PbSr$_{3}$I$_{8}$ in P$\bar{1}$, no. 2 was studied in DFT-r2SCAN, where its E$_{form}$ equals -1.64 eV atom⁻¹. Within HSE06, as a correction to r2SCAN+rVV10, the SnAu$_{2}$HgTe$_{2}$Se$_{2}$ (001) surface in C2, no. 5 is found to have an IP (HSE06) of 5.62 eV and a hybrid-functional (HSE06) electron affinity at the most stable facet of 4.07 eV. the NbLaBa$_{2}$O$_{6}$ (111) surface in C2/m, no. 12 was studied in HSE06, as a correction to r2SCAN+rVV10, where its IP (HSE06) equals 6.24 eV and its HSE06 electron affinity equals 1.64 eV. AlPt$_{3}$U$_{2}$ in P6$_{3}$/mmc, no. 194 was studied in DFT-r2SCAN, where its V/N equals 18.4 Å^3/atom. Interstitial F in BiInO4 in Cmmm was studied in DFT-r2SCAN (remark: with one O atom pushed out of its site), where its lattice volume expansion due to a single fluorine interstitial equals 13.7 Å³. Al$_{5}$Ag$_{5}$Ba$_{2}$ in Amm2, no. 38 was studied in DFT-r2SCAN, where its transport spin polarisation P$_{t}$ (negative for minority spin) equals 0.00 %, its lowest Drude plasma frequency in any crystal direction equals 2.63 eV, its free-carrier plasma frequency along the direction where it is highest equals 2.80 eV, its product of bulk resistivity and electron mean free path equals 30.4 10⁻¹⁶ Ω m², its best-axis ρλ product equals 28.8 10⁻¹⁶ Ω m² and its ρ × λ (worst-case axis) equals 32.1 10⁻¹⁶ Ω m². Within DFT-r2SCAN, the Ir$_{7}$Ni (110) surface in Fm$\bar{3}$m, no. 225 is found to have a work function Φ of 5.03 eV. Ni$_{6}$Nb$_{7}$ μ phase was studied in DFT-PBEsol, where its V/N equals 14.1 Å^3/atom. Within DFT-PBEsol, beta-Mo$_{2}$N is found to have a bulk modulus B$_{0}$ of 320 GPa. In the lab, Mo2N (phase not stated) shows a bulk modulus of 301 GPa. ZnP$_{4}$O$_{11}$ in P$\bar{1}$, no. 2 was studied in DFT-r2SCAN, where its E$_{form}$ equals -2.18 eV atom⁻¹. the AlZr$_{4}$N$_{2}$ (130) surface in Cmcm, no. 63 was studied in DFT-r2SCAN, where its E$_{ads}$(O) from r2SCAN equals -3.10 eV. chalcopyrite NaPN2 in I-42d was studied in r2SCAN+rVV10, where its shear modulus of elasticity equals 92 GPa and its E-modulus equals 228 GPa.